Relaxed structures from a DFT study of interstitial H in amorphous In-Ti oxide (In:Ti = 5:1)

They can include metastable forms and reference structures, such as a clean host or a free molecule. Learned potentials proposed many of the starting structures, and made any amorphous part.

A periodic cell (HIn50O95Ti10, charge +1), relaxed in r2SCAN:
156
Lattice="12.6806 0 0 0 12.6806 0 0 0 12.6806" pbc="T T T"
O 3.303 0.236 0.136
O 9.326 2.131 0.087
In 0.095 3.146 0.156
In 4.616 11.135 0.271
In 5.237 1.575 0.424
O 2.195 3.077 0.631
In 11.088 8.618 0.612
Ti 12.103 12.205 0.842
Ti 3.746 8.018 0.88
O 8.139 12.281 0.979
O 12.534 1.349 1.216
O 0.136 7.034 1.19
In 7.504 4.302 1.269
O 5.376 4.966 1.317
O 2.913 6.369 1.344
O 7.076 2.245 1.401
In 10.987 5.85 1.483
Ti 8.689 1.306 1.595
O 4.723 9.501 1.578
O 1.091 11.88 1.683
O 5.521 12.441 1.655
In 2.124 1.099 1.813
O 7.329 7.392 1.76
O 11.639 10.318 1.792
O 12.089 4.086 1.854
O 10.525 0.07 2.064
O 4.151 2.104 2.139
In 3.556 4.219 2.09
O 9.347 4.773 2.052
O 10.419 7.635 2.483
O 2.413 8.786 2.465
Ti 6.967 11.526 2.565
O 8.223 10.198 2.701
In 0.856 10.229 2.926
In 6.048 6.32 2.992
In 1.498 6.942 3.008
O 9.379 2.091 3.223
In 10.206 10.943 3.231
In 11.509 1.564 3.285
O 1.905 4.737 3.25
In 8.532 8.145 3.261
O 7.082 4.565 3.449
O 7.511 0.278 3.45
O 0.871 2.269 3.468
In 5.034 0.657 3.592
Ti 0.146 4.202 3.571
O 4.445 7.326 3.665
In 4.102 9.505 3.687
O 12.392 5.964 3.837
O 5.574 11.064 3.819
O 2.974 0.667 3.975
In 9.243 4.306 4.087
O 12.235 11.67 4.053
O 0.252 8.683 4.231
O 4.173 3.86 4.266
O 11.247 3.577 4.489
O 9.874 9.173 4.548
O 2.321 10.568 4.529
In 11.233 7.53 4.649
O 7.159 7.325 4.672
In 2.532 2.725 4.806
In 6.099 3.563 5.037
O 9.627 6.118 5.147
H 6.625 10.727 5.084
O 9.649 11.911 5.079
In 8.634 1.103 5.154
O 2.099 6.935 5.17
O 5.849 1.45 5.346
O 11.296 1.188 5.494
O 8.162 3.187 5.576
In 4.211 6.821 5.736
Ti 11.725 12.039 5.693
In 2.571 12.267 5.742
O 0.907 3.833 5.753
In 1.689 8.936 5.782
O 3.934 8.93 5.849
O 7.017 10.457 5.948
O 5.745 5.352 6.158
In 9.102 10.109 6.235
In 11.804 2.889 6.529
In 1.09 5.735 6.541
Ti 7.376 6.839 6.456
O 2.983 1.643 6.584
O 11.278 10.502 6.593
O 11.941 6.952 6.689
O 0.715 12.153 6.68
O 4.271 11.707 6.802
O 8.738 8.008 7.135
In 5.344 9.904 7.071
O 8.841 1.26 7.248
In 5.145 0.845 7.316
O 3.205 5.816 7.342
In 10.067 6.027 7.254
O 5.969 7.688 7.272
O 8.03 5.385 7.536
In 8.296 3.244 7.814
O 10.544 4.007 7.753
O 1.104 8.945 7.756
O 5.937 2.849 7.941
In 4.926 4.664 8.05
In 0.034 10.705 8.143
O 8.889 10.614 8.2
O 0.11 2.474 8.422
In 2.252 2.182 8.461
O 0.576 5.578 8.615
O 6.607 0.183 8.783
In 8.831 12.582 8.825
In 12.369 7.622 8.874
O 6.012 9.804 9.018
O 3.918 1.006 9.223
O 3.146 3.923 9.191
O 10.327 6.915 9.219
In 9.28 8.849 9.162
O 3.743 7.983 9.331
O 11.575 11.991 9.301
In 2.635 6.164 9.406
In 5.822 7.78 9.466
O 11.399 9.428 9.532
In 11.996 4.229 9.697
O 5.586 5.726 9.698
O 9.978 1.301 9.901
In 5.9 1.953 10.003
O 7.862 2.837 9.968
O 1.313 10.935 9.98
In 12.201 1.065 10.077
In 6.162 11.388 10.317
O 1.199 7.524 10.356
In 2.549 9.284 10.363
O 1.636 1.714 10.523
O 10.009 4.39 10.487
O 7.819 7.865 10.474
O 8.34 11.516 10.63
In 2.691 12.577 10.799
O 3.983 10.885 10.939
Ti 9.456 2.649 10.969
In 9.076 6.156 10.987
Ti 12.029 10.788 10.951
O 11.596 2.658 11.211
In 2.759 3.504 11.289
O 0.66 4.672 11.422
O 3.197 5.594 11.403
O 5.878 0.471 11.479
O 4.903 3.157 11.593
In 5.35 5.398 11.807
O 0.166 12.383 11.799
O 12.494 9.489 12.002
O 7.481 5.281 12.104
O 10.625 11.459 12.177
In 1.394 6.571 12.282
O 6.587 10.413 12.285
Ti 8.779 11.13 12.312
O 10.491 6.787 12.353
O 5.223 7.511 12.361
O 2.624 8.598 12.361
In 7.125 8.407 12.629
O 9.082 9.338 12.678

A periodic cell (HIn50O95Ti10, charge +1), relaxed in HSE06:
156
Lattice="12.6806 0 0 0 12.6806 0 0 0 12.6806" pbc="T T T"
O 9.345 2.101 0.038
O 9.062 9.362 0.004
O 3.309 0.222 0.139
In 0.102 3.145 0.159
In 4.634 11.147 0.283
In 5.247 1.575 0.424
O 2.203 3.072 0.618
In 11.063 8.621 0.613
Ti 3.728 8.027 0.881
Ti 12.113 12.198 0.862
O 8.165 12.291 1.01
O 12.569 1.347 1.211
O 0.127 7.016 1.173
In 7.49 4.316 1.273
O 5.369 4.972 1.324
O 2.919 6.388 1.34
O 7.109 2.256 1.361
Ti 8.71 1.326 1.548
In 10.972 5.857 1.495
O 4.675 9.517 1.574
O 1.079 11.879 1.711
O 5.544 12.448 1.668
In 2.126 1.094 1.793
O 12.078 4.09 1.841
O 7.316 7.45 1.781
O 11.644 10.31 1.794
O 10.575 0.071 2.07
O 4.153 2.092 2.126
In 3.556 4.21 2.097
O 9.331 4.776 2.059
O 10.403 7.644 2.485
O 2.404 8.77 2.478
Ti 6.974 11.557 2.606
O 8.234 10.241 2.743
In 0.858 10.216 2.936
In 6.062 6.343 2.991
In 1.482 6.939 2.996
O 9.386 2.072 3.183
O 1.882 4.756 3.2
In 10.229 10.946 3.24
In 11.517 1.589 3.273
In 8.533 8.185 3.271
O 7.063 4.579 3.447
O 7.464 0.296 3.51
O 0.873 2.294 3.464
Ti 0.147 4.213 3.549
In 5.012 0.659 3.596
O 4.483 7.344 3.7
In 4.101 9.497 3.689
O 12.377 5.961 3.814
O 5.574 11.052 3.813
O 2.96 0.659 3.972
In 9.24 4.311 4.087
O 12.233 11.613 4.084
O 4.135 3.845 4.243
O 0.254 8.667 4.235
O 11.247 3.564 4.456
O 2.33 10.55 4.534
In 11.233 7.521 4.65
O 9.885 9.176 4.566
O 7.201 7.306 4.681
In 2.518 2.707 4.811
In 6.069 3.576 5.016
In 8.673 1.11 5.134
H 6.636 10.708 5.086
O 9.662 11.921 5.074
O 9.66 6.095 5.153
O 2.104 6.926 5.177
O 5.741 1.5 5.353
O 11.336 1.187 5.487
O 8.143 3.166 5.536
O 0.901 3.858 5.736
Ti 11.737 12.035 5.699
In 2.574 12.257 5.737
In 4.209 6.828 5.755
In 1.692 8.922 5.774
O 3.935 8.931 5.866
O 7.02 10.425 5.944
O 5.715 5.338 6.162
In 9.11 10.128 6.244
In 11.821 2.897 6.512
Ti 7.393 6.847 6.459
O 2.925 1.635 6.588
In 1.096 5.739 6.553
O 11.257 10.55 6.633
O 11.944 6.934 6.688
O 0.725 12.116 6.669
O 4.28 11.724 6.786
O 8.741 8.002 7.133
In 5.341 9.921 7.066
O 8.799 1.249 7.229
In 5.129 0.859 7.325
In 10.08 6.009 7.251
O 5.985 7.681 7.266
O 3.204 5.826 7.364
O 8.037 5.376 7.497
O 10.53 3.984 7.712
O 1.081 8.94 7.73
In 8.294 3.238 7.78
O 5.924 2.856 7.97
In 4.924 4.671 8.064
O 8.881 10.612 8.215
In 0.047 10.697 8.154
O 0.117 2.487 8.424
In 2.254 2.184 8.47
O 0.569 5.579 8.619
O 6.59 0.181 8.788
In 8.792 12.589 8.82
In 12.372 7.622 8.876
O 5.977 9.811 9.014
In 9.296 8.833 9.146
O 3.918 1.008 9.212
O 3.138 3.921 9.199
O 10.331 6.908 9.208
O 11.634 11.982 9.333
In 2.635 6.167 9.417
In 5.827 7.785 9.442
O 3.748 7.976 9.363
O 11.399 9.422 9.522
In 12.017 4.22 9.704
O 5.581 5.74 9.703
O 9.999 1.297 9.861
O 7.889 2.815 9.944
In 5.913 1.956 10.005
O 1.337 10.918 9.997
In 12.225 1.063 10.081
In 6.16 11.386 10.322
O 1.202 7.513 10.355
In 2.561 9.279 10.382
O 1.651 1.685 10.517
O 10.022 4.381 10.476
O 7.827 7.861 10.462
O 8.327 11.561 10.653
In 2.726 12.569 10.792
Ti 9.481 2.631 10.927
In 9.077 6.143 10.989
Ti 12.026 10.791 10.965
O 3.998 10.885 10.957
O 11.612 2.649 11.204
In 2.772 3.501 11.29
O 0.666 4.66 11.427
O 3.196 5.585 11.403
O 5.86 0.479 11.473
O 4.909 3.156 11.592
In 5.344 5.416 11.814
O 0.15 12.358 11.826
O 12.45 9.475 11.989
O 7.472 5.293 12.111
O 10.612 11.452 12.18
In 1.394 6.563 12.281
O 6.586 10.419 12.285
Ti 8.778 11.145 12.317
O 10.448 6.789 12.378
O 5.221 7.515 12.395
O 2.615 8.586 12.363
In 7.118 8.418 12.627

A periodic cell (HIn50O95Ti10, charge +1), relaxed in r2SCAN:
156
Lattice="12.6806 0 0 0 12.6806 0 0 0 12.6806" pbc="T T T"
O 9.345 2.117 0.083
In 0.099 3.141 0.16
O 3.283 0.229 0.252
In 4.636 11.145 0.287
In 5.235 1.591 0.432
O 2.198 3.067 0.636
In 11.07 8.609 0.63
Ti 3.748 8.016 0.892
Ti 12.092 12.197 0.86
O 8.148 12.285 0.98
O 12.533 1.339 1.211
O 0.14 7.017 1.196
In 7.501 4.317 1.275
O 5.385 4.986 1.325
O 7.089 2.257 1.395
O 2.922 6.363 1.361
In 10.993 5.841 1.487
Ti 8.69 1.315 1.592
O 4.723 9.504 1.585
O 1.072 11.872 1.687
O 5.544 12.457 1.66
O 7.333 7.403 1.76
O 11.63 10.313 1.798
In 2.113 1.113 1.881
O 12.087 4.071 1.862
O 10.54 0.064 2.075
In 3.569 4.233 2.099
O 9.35 4.769 2.051
O 4.18 2.137 2.156
O 10.42 7.628 2.49
O 2.413 8.785 2.469
Ti 6.976 11.53 2.574
O 8.231 10.2 2.698
In 0.855 10.22 2.93
In 6.058 6.332 3.004
In 1.5 6.939 3.011
O 9.385 2.092 3.218
In 10.207 10.943 3.245
In 11.506 1.577 3.286
O 1.908 4.726 3.257
In 8.535 8.15 3.266
O 7.525 0.281 3.453
O 0.875 2.259 3.47
O 7.085 4.575 3.46
In 5.046 0.672 3.588
Ti 0.143 4.207 3.583
O 4.449 7.338 3.664
In 4.105 9.513 3.693
O 12.388 5.964 3.83
O 5.584 11.066 3.819
O 2.984 0.668 3.96
In 9.246 4.311 4.086
O 12.237 11.648 4.063
O 0.254 8.68 4.236
O 4.183 3.887 4.294
O 11.246 3.573 4.492
O 2.326 10.571 4.529
O 9.875 9.177 4.552
O 7.164 7.344 4.679
In 11.234 7.532 4.655
In 2.534 2.749 4.806
In 6.11 3.581 5.068
O 9.635 6.12 5.144
H 6.628 10.732 5.095
O 9.653 11.918 5.089
In 8.634 1.11 5.154
O 2.099 6.936 5.169
O 5.872 1.46 5.335
O 11.328 1.185 5.492
O 8.179 3.194 5.571
O 0.894 3.851 5.736
In 4.206 6.822 5.732
Ti 11.73 12.034 5.697
In 2.577 12.278 5.74
In 1.695 8.94 5.784
O 3.936 8.93 5.858
O 7.019 10.465 5.96
O 5.76 5.394 6.161
In 9.101 10.111 6.244
In 11.816 2.885 6.537
In 1.096 5.738 6.546
Ti 7.377 6.852 6.464
O 2.934 1.638 6.552
O 11.264 10.498 6.601
O 11.943 6.949 6.692
O 0.72 12.12 6.683
O 4.295 11.726 6.775
O 8.761 8.012 7.133
In 5.341 9.919 7.081
O 8.864 1.265 7.241
In 5.194 0.86 7.299
O 3.212 5.807 7.337
In 10.074 6.021 7.25
O 5.995 7.721 7.296
O 8.042 5.398 7.537
In 8.295 3.248 7.811
O 10.558 4.003 7.763
O 1.099 8.927 7.755
O 6.024 2.91 7.867
In 4.94 4.672 8.054
In 0.022 10.682 8.137
O 8.87 10.604 8.215
O 0.141 2.468 8.424
In 2.307 2.151 8.473
O 0.576 5.571 8.614
O 6.647 0.189 8.781
In 8.836 12.58 8.817
In 12.371 7.605 8.88
O 4.065 1.149 9.112
O 5.928 9.83 9.058
O 3.14 3.938 9.203
O 10.328 6.901 9.225
In 9.275 8.83 9.155
O 3.739 7.956 9.329
O 11.57 11.976 9.299
In 2.631 6.137 9.413
In 5.819 7.789 9.479
O 11.383 9.411 9.538
In 12.005 4.216 9.697
O 5.594 5.731 9.705
O 9.987 1.314 9.874
In 12.192 1.063 10.037
In 5.893 1.966 9.992
O 7.86 2.835 9.984
O 1.243 10.838 10.003
In 6.138 11.429 10.32
O 1.197 7.504 10.363
In 2.562 9.251 10.372
O 1.683 1.656 10.506
O 10.022 4.381 10.508
O 7.816 7.867 10.474
O 8.338 11.545 10.642
Ti 12.009 10.739 10.939
Ti 9.457 2.644 10.965
In 9.076 6.149 10.988
O 3.877 10.926 10.995
In 2.378 12.447 11.092
O 11.618 2.636 11.207
In 2.774 3.487 11.295
O 0.668 4.657 11.422
O 3.199 5.586 11.42
O 5.864 0.484 11.491
O 4.912 3.171 11.61
In 5.35 5.404 11.812
O 0.226 12.355 11.788
O 12.468 9.461 12.014
O 7.481 5.29 12.106
O 10.652 11.493 12.174
In 1.4 6.557 12.29
O 6.574 10.419 12.27
Ti 8.793 11.15 12.309
O 10.481 6.784 12.364
O 5.221 7.523 12.361
O 2.613 8.576 12.374
In 7.127 8.418 12.627
O 9.084 9.356 12.665

A periodic cell (HIn50O95Ti10, charge +1), relaxed in HSE06:
156
Lattice="12.6806 0 0 0 12.6806 0 0 0 12.6806" pbc="T T T"
O 9.371 2.082 0.034
In 0.107 3.132 0.163
O 3.274 0.207 0.294
In 4.647 11.156 0.302
In 5.248 1.594 0.427
O 2.204 3.052 0.618
In 11.03 8.61 0.635
Ti 3.729 8.018 0.9
Ti 12.093 12.183 0.883
O 8.173 12.295 1.008
O 12.56 1.329 1.207
O 0.137 6.985 1.184
O 7.123 2.269 1.349
In 7.49 4.333 1.278
O 5.386 4.998 1.333
O 2.936 6.372 1.373
Ti 8.711 1.334 1.544
In 10.983 5.843 1.495
O 4.672 9.516 1.581
O 1.05 11.863 1.714
O 5.568 12.466 1.67
O 12.082 4.072 1.849
O 7.32 7.465 1.777
O 11.629 10.301 1.803
In 2.107 1.11 1.886
O 10.585 0.056 2.082
O 4.198 2.145 2.139
In 3.577 4.231 2.107
O 9.339 4.767 2.053
O 10.403 7.632 2.491
O 2.403 8.765 2.486
Ti 6.98 11.56 2.618
O 8.241 10.243 2.739
In 0.854 10.203 2.941
In 6.072 6.36 3.003
In 1.487 6.93 3.002
O 9.396 2.069 3.176
O 1.889 4.729 3.217
In 11.515 1.594 3.275
In 8.535 8.191 3.273
In 10.228 10.943 3.257
O 7.474 0.303 3.513
O 0.877 2.275 3.464
O 7.071 4.596 3.457
In 5.032 0.694 3.58
Ti 0.142 4.216 3.564
O 4.488 7.361 3.701
In 4.104 9.509 3.696
O 12.376 5.96 3.807
O 5.589 11.049 3.811
O 2.979 0.666 3.943
In 9.247 4.319 4.081
O 12.235 11.597 4.092
O 0.254 8.665 4.245
O 4.154 3.88 4.279
O 11.247 3.555 4.457
O 2.336 10.559 4.532
O 9.885 9.178 4.57
O 7.207 7.333 4.687
In 11.234 7.523 4.656
In 2.518 2.747 4.806
In 8.682 1.118 5.131
In 6.091 3.608 5.054
O 9.672 6.099 5.144
H 6.634 10.715 5.099
O 9.667 11.926 5.082
O 2.103 6.93 5.175
O 5.767 1.519 5.335
O 11.368 1.181 5.489
O 8.168 3.177 5.525
O 0.88 3.884 5.712
Ti 11.742 12.028 5.704
In 2.582 12.278 5.731
In 4.202 6.834 5.75
In 1.698 8.932 5.777
O 3.933 8.934 5.88
O 7.018 10.449 5.962
O 5.741 5.402 6.163
In 9.104 10.126 6.252
O 2.824 1.628 6.535
In 11.835 2.893 6.521
Ti 7.389 6.865 6.467
In 1.101 5.746 6.557
O 11.236 10.543 6.638
O 11.945 6.933 6.691
O 0.73 12.067 6.667
O 4.308 11.753 6.757
O 8.765 8.013 7.128
In 5.333 9.942 7.08
O 8.82 1.254 7.219
In 10.087 6.006 7.245
In 5.234 0.87 7.287
O 6.014 7.73 7.296
O 3.216 5.812 7.355
O 8.052 5.401 7.494
O 10.543 3.982 7.721
O 1.072 8.919 7.729
In 8.295 3.247 7.772
O 6.064 2.951 7.867
In 4.95 4.682 8.066
In 0.026 10.669 8.144
O 8.86 10.601 8.23
O 0.151 2.487 8.425
In 2.324 2.155 8.472
O 0.568 5.57 8.614
O 6.649 0.185 8.787
In 8.815 12.586 8.812
In 12.372 7.602 8.884
O 4.128 1.241 9.037
In 9.283 8.813 9.138
O 5.872 9.848 9.063
O 3.127 3.945 9.214
O 10.33 6.892 9.215
O 11.623 11.966 9.328
In 2.631 6.132 9.425
O 3.739 7.944 9.366
In 5.819 7.799 9.458
O 11.376 9.402 9.53
In 12.029 4.208 9.704
O 5.588 5.748 9.711
O 10.011 1.314 9.829
In 12.22 1.064 10.015
In 5.913 1.977 9.988
O 7.889 2.814 9.976
O 1.228 10.783 10.035
In 6.144 11.433 10.329
O 1.195 7.483 10.363
In 2.569 9.233 10.402
O 1.717 1.587 10.473
O 10.042 4.372 10.503
O 7.819 7.865 10.463
O 8.334 11.589 10.67
Ti 9.486 2.626 10.925
Ti 12.009 10.72 10.945
In 9.078 6.136 10.99
O 3.841 10.925 11.038
O 11.645 2.618 11.195
In 2.319 12.393 11.179
In 2.789 3.478 11.296
O 0.677 4.638 11.424
O 3.197 5.574 11.428
O 5.825 0.49 11.476
O 4.921 3.174 11.608
In 5.345 5.422 11.819
O 0.219 12.316 11.816
O 12.413 9.434 12.007
O 7.474 5.305 12.112
O 10.648 11.486 12.182
In 1.399 6.539 12.29
O 6.557 10.425 12.26
Ti 8.803 11.17 12.317
O 10.438 6.785 12.389
O 5.215 7.526 12.395
O 2.593 8.546 12.386
In 7.113 8.433 12.623
O 9.058 9.383 12.673

A periodic cell (HIn50O95Ti10, charge +1), relaxed in r2SCAN:
156
Lattice="12.6806 0 0 0 12.6806 0 0 0 12.6806" pbc="T T T"
O 3.293 0.226 0.096
O 9.165 2.215 0.15
In 0.046 3.156 0.155
In 4.588 11.152 0.299
In 5.249 1.544 0.368
O 2.118 3.098 0.575
In 11.076 8.629 0.621
Ti 12.069 12.223 0.837
Ti 3.733 7.983 0.855
O 8.087 12.321 0.933
O 12.484 1.361 1.224
O 0.114 7.066 1.208
In 7.508 4.251 1.301
O 5.382 4.98 1.34
O 2.845 6.32 1.373
In 10.976 5.857 1.472
O 4.672 9.467 1.526
O 6.963 2.221 1.568
Ti 8.636 1.27 1.675
O 1.078 11.891 1.659
In 2.118 1.087 1.799
O 7.305 7.402 1.787
O 11.625 10.332 1.793
O 5.431 12.461 1.764
O 4.057 2.186 1.93
O 12.21 4.185 1.864
In 3.496 4.253 1.949
O 10.469 0.092 2.049
O 9.385 4.711 2.035
O 2.409 8.762 2.446
O 10.406 7.618 2.5
O 8.285 10.225 2.595
Ti 6.888 11.48 2.586
In 0.851 10.233 2.895
In 6.072 6.295 3.043
In 1.521 6.948 3.045
In 10.186 10.976 3.236
In 11.495 1.516 3.336
O 9.362 2.067 3.295
In 8.514 8.209 3.255
O 7.518 0.253 3.404
O 2.087 4.598 3.446
In 5.139 1.215 3.508
O 0.867 2.23 3.463
O 7.133 4.563 3.506
Ti 0.201 4.17 3.592
O 4.435 7.269 3.705
In 4.097 9.446 3.67
O 5.753 10.715 3.784
O 3.103 0.716 3.912
O 12.51 5.946 3.907
O 12.223 11.713 4.011
In 9.292 4.285 4.083
O 4.464 3.327 4.222
O 0.248 8.711 4.227
O 11.307 3.565 4.466
O 9.877 9.191 4.549
O 2.341 10.575 4.466
In 11.243 7.531 4.62
O 7.185 7.336 4.695
In 2.545 2.747 4.79
O 9.698 6.096 5.131
H 6.695 10.616 5.074
O 9.667 11.954 5.099
In 8.472 1.055 5.218
In 6.255 3.6 5.22
O 2.104 6.991 5.2
O 6.153 1.379 5.395
O 11.427 1.188 5.541
In 2.652 12.287 5.644
O 8.29 3.218 5.652
Ti 11.774 12.044 5.685
O 0.93 3.824 5.806
In 4.201 6.896 5.813
In 1.671 9 5.788
O 3.922 8.985 5.868
O 7.074 10.507 5.985
O 5.694 5.382 6.173
In 9.153 10.134 6.253
In 1.07 5.761 6.527
Ti 7.372 6.875 6.481
O 3.018 1.644 6.562
In 11.817 2.905 6.554
O 11.314 10.511 6.596
O 0.8 12.078 6.619
O 11.935 6.992 6.69
O 4.303 11.724 6.774
O 8.736 8.02 7.141
In 5.379 9.938 7.061
In 10.065 6.058 7.242
In 5.189 0.841 7.288
O 8.892 1.262 7.295
O 5.944 7.712 7.279
O 3.184 5.823 7.357
O 8.024 5.401 7.518
O 10.56 4.038 7.772
O 1.111 8.96 7.772
O 5.932 2.868 7.887
In 8.377 3.259 7.867
In 4.892 4.665 8.069
O 8.909 10.611 8.218
In 0.061 10.733 8.152
In 2.243 2.163 8.431
O 0.096 2.479 8.448
O 0.553 5.592 8.604
O 6.613 0.174 8.784
In 12.353 7.642 8.864
In 8.837 12.571 8.856
O 6.002 9.798 9.024
O 3.93 1.008 9.207
O 3.116 3.914 9.179
O 10.313 6.926 9.224
In 9.263 8.855 9.195
O 3.72 7.962 9.349
O 11.576 12.016 9.285
In 2.591 6.154 9.419
In 5.794 7.78 9.484
O 11.39 9.447 9.541
In 11.959 4.252 9.698
O 5.591 5.718 9.703
O 9.927 1.263 10.015
In 5.895 1.948 9.966
O 7.84 2.852 9.963
O 1.315 10.948 9.991
In 12.177 1.081 10.099
In 6.153 11.37 10.327
O 1.168 7.529 10.359
In 2.529 9.28 10.361
O 1.63 1.695 10.499
O 9.964 4.386 10.48
O 7.792 7.854 10.484
O 8.322 11.459 10.639
In 2.702 12.565 10.761
O 3.985 10.865 10.946
Ti 9.407 2.655 11.025
In 9.054 6.155 11.003
Ti 11.988 10.791 10.957
O 11.54 2.668 11.233
In 2.737 3.485 11.261
O 0.604 4.691 11.405
O 3.174 5.575 11.419
O 5.906 0.466 11.454
O 4.896 3.152 11.561
In 5.358 5.37 11.803
O 0.116 12.401 11.798
O 12.488 9.506 12.008
O 7.481 5.245 12.134
O 10.595 11.449 12.187
In 1.336 6.567 12.28
O 10.491 6.79 12.347
O 5.212 7.486 12.343
O 6.563 10.419 12.332
Ti 8.745 11.114 12.335
O 2.602 8.55 12.35
In 7.102 8.406 12.652
O 9.069 9.308 12.651

A periodic cell (HIn50O95Ti10, charge +1), relaxed in HSE06:
156
Lattice="12.6806 0 0 0 12.6806 0 0 0 12.6806" pbc="T T T"
O 3.291 0.215 0.1
O 9.249 2.151 0.089
In 0.063 3.151 0.154
In 4.597 11.161 0.31
In 5.263 1.55 0.371
O 2.14 3.102 0.571
In 11.055 8.635 0.623
Ti 3.713 7.988 0.873
Ti 12.091 12.215 0.853
O 8.122 12.322 0.97
O 12.551 1.349 1.202
O 0.107 7.043 1.189
In 7.494 4.294 1.296
O 5.376 4.989 1.347
O 2.856 6.324 1.384
O 7.031 2.251 1.457
In 10.966 5.865 1.48
O 4.62 9.485 1.528
Ti 8.663 1.304 1.616
O 1.071 11.878 1.69
In 2.116 1.079 1.772
O 12.183 4.174 1.848
O 7.301 7.458 1.806
O 11.63 10.325 1.797
O 5.448 12.466 1.76
O 4.076 2.168 1.935
In 3.508 4.239 1.969
O 9.368 4.725 2.037
O 10.534 0.098 2.055
O 10.397 7.627 2.504
O 2.399 8.74 2.469
Ti 6.891 11.516 2.616
O 8.287 10.271 2.662
In 0.848 10.215 2.913
In 6.086 6.329 3.038
In 1.51 6.93 3.036
O 9.36 2.061 3.244
In 10.207 10.987 3.244
In 11.489 1.534 3.342
In 8.522 8.246 3.266
O 7.438 0.304 3.436
O 2.053 4.595 3.408
In 5.087 1.183 3.539
O 0.846 2.247 3.465
O 7.113 4.581 3.491
Ti 0.186 4.173 3.567
O 4.473 7.291 3.737
In 4.096 9.445 3.676
O 5.744 10.723 3.77
O 3.066 0.71 3.915
O 12.492 5.941 3.87
O 12.217 11.654 4.05
In 9.284 4.287 4.076
O 4.412 3.34 4.208
O 0.25 8.692 4.239
O 11.298 3.557 4.444
O 2.348 10.557 4.476
In 11.242 7.52 4.623
O 9.891 9.196 4.571
O 7.228 7.318 4.701
In 2.511 2.741 4.79
O 9.725 6.072 5.135
H 6.692 10.582 5.066
O 9.658 11.978 5.088
In 8.439 1.061 5.199
In 6.219 3.616 5.178
O 2.112 6.969 5.202
O 6.081 1.419 5.413
O 11.471 1.187 5.54
O 8.252 3.206 5.61
In 2.642 12.278 5.649
Ti 11.778 12.045 5.698
O 0.917 3.85 5.793
In 4.205 6.895 5.826
In 1.68 8.976 5.778
O 3.924 8.977 5.885
O 7.066 10.466 5.972
O 5.674 5.364 6.183
In 9.151 10.161 6.254
In 11.835 2.909 6.546
In 1.08 5.764 6.544
Ti 7.394 6.879 6.481
O 2.972 1.645 6.559
O 11.28 10.569 6.642
O 0.801 12.048 6.615
O 11.941 6.966 6.688
O 4.311 11.742 6.75
O 8.741 8.011 7.138
In 5.37 9.954 7.057
In 10.081 6.034 7.238
In 5.17 0.854 7.308
O 8.823 1.251 7.271
O 5.965 7.705 7.27
O 3.187 5.837 7.379
O 8.037 5.392 7.484
O 10.552 4.012 7.747
O 1.085 8.947 7.74
In 8.368 3.251 7.835
O 5.914 2.871 7.94
In 4.892 4.67 8.085
O 8.89 10.611 8.228
In 0.077 10.718 8.161
In 2.254 2.167 8.44
O 0.114 2.486 8.446
O 0.551 5.592 8.613
O 6.593 0.172 8.795
In 8.794 12.58 8.848
In 12.357 7.639 8.868
O 5.963 9.811 9.019
O 3.924 1.003 9.197
O 3.113 3.914 9.187
O 10.32 6.916 9.211
In 9.282 8.84 9.168
O 11.642 11.999 9.318
In 2.597 6.162 9.431
O 3.73 7.959 9.387
In 5.805 7.787 9.452
O 11.387 9.437 9.53
In 11.983 4.24 9.702
O 5.585 5.737 9.707
O 9.965 1.27 9.94
O 7.879 2.829 9.947
In 5.915 1.955 9.977
O 1.347 10.926 9.997
In 12.214 1.073 10.096
In 6.15 11.368 10.336
O 1.174 7.521 10.357
In 2.545 9.273 10.392
O 1.649 1.675 10.498
O 9.99 4.381 10.49
O 7.804 7.857 10.468
O 8.308 11.513 10.662
In 2.729 12.555 10.758
Ti 9.455 2.631 10.979
In 9.059 6.148 11
Ti 11.982 10.792 10.968
O 3.997 10.865 10.97
O 11.573 2.654 11.216
In 2.756 3.483 11.264
O 5.88 0.474 11.449
O 0.609 4.681 11.412
O 3.173 5.569 11.418
O 4.906 3.156 11.56
In 5.349 5.395 11.808
O 0.113 12.367 11.817
O 12.448 9.492 11.993
O 7.469 5.279 12.134
O 10.587 11.442 12.186
In 1.338 6.556 12.278
O 6.562 10.424 12.332
Ti 8.747 11.132 12.339
O 10.445 6.801 12.374
O 5.207 7.489 12.398
O 2.591 8.529 12.363
In 7.095 8.417 12.65
O 9.046 9.34 12.674
